{"formula": "gaseous HfI3", "case": "name: hafnium triiodide", "xc": "ωB97M-V//ωB97X-D3(BJ)", "remark": "not checked against measurements; spin-contaminated; probably a little low, as the bonds to iodine come out too short", "electron affinity (vertical) [eV]": 1.36}
{"formula": "gaseous AlBr2I", "case": "name: dibromoiodoaluminium", "xc": "r2SCAN-D4//ωB97X-D3(BJ)", "remark": "not checked against measurements", "electron affinity (vertical) [eV]": 0.37, "EA (adiabatic) [eV]": 1.74, "anion vertical electron detachment energy (VEDE) [eV]": 2.75}
{"formula": "gaseous AlClBr2", "case": "name: dibromochloroaluminium", "xc": "B2GP-PLYP-D3(BJ)//ωB97X-D3(BJ)", "remark": "not checked against measurements", "electron affinity (vertical) [eV]": 0.21, "EA (adiabatic) [eV]": 1.44, "anion vertical electron detachment energy (VEDE) [eV]": 2.64}
{"formula": "gaseous RuI(CO)4", "case": "name: tetracarbonyliodoruthenium", "xc": "PBE0-D3(BJ)//ωB97X-D3(BJ)", "remark": "not checked against measurements; probably a little low, as the bonds to iodine come out too short", "electron affinity (vertical) [eV]": 2.27, "anion vertical electron detachment energy (VEDE) [eV]": 3.24}
{"formula": "gaseous Rh(hfac)(C2H4)", "case": "name: (ethylene)(hexafluoroacetylacetonato)rhodium", "xc": "B2GP-PLYP-D3(BJ)//ωB97X-D3(BJ)", "remark": "not checked against measurements; spin-contaminated; an electronic state is unsure", "electron affinity (vertical) [eV]": 0.78}
{"formula": "gaseous MoO2ClI", "case": "name: chloroiododioxomolybdenum", "xc": "ωB97M-V//ωB97X-D3(BJ)", "remark": "not checked against measurements; probably a little low, as the bonds to iodine come out too short", "electron affinity (vertical) [eV]": 2.34}
{"formula": "gaseous InI2", "case": "name: indium diiodide", "xc": "r2SCAN-D4//ωB97X-D3(BJ)", "remark": "not checked against measurements; probably a little low, as the bonds to iodine come out too short", "electron affinity (vertical) [eV]": 2.47, "anion vertical electron detachment energy (VEDE) [eV]": 3.30}
{"formula": "gaseous Ni(MeCp)", "case": "name: (methylcyclopentadienyl)nickel", "xc": "r2SCAN-D4//ωB97X-D3(BJ)", "remark": "not checked against measurements", "electron affinity (vertical) [eV]": 0.90}